We ran r²SCAN on Pb_{Pd} in TaPd₂ (Immm, #71) (1 out of 18) and found that its substitution energy is 1.65 eV.
We ran LDA on CsNaZnS₂ (C2/c, #15) (remark: doubtful: it includes the strain energy of another functional's geometry) and found that its energy of formation is -1.12 eV/atom.
We ran optB86b-vdW on Mgᵢ (q = 0) in Ca₂MgPt₇P₃ (I-4m2, #119) (26-site supercell) and found that its density of states within about 0.4 eV of the Fermi level is 0.319 states/eV per atom.
We ran HSE06 on the (001) surface of CuPtSb (Cmce) (9.7 Å film) and found that its calculated band gap is 0.00 eV.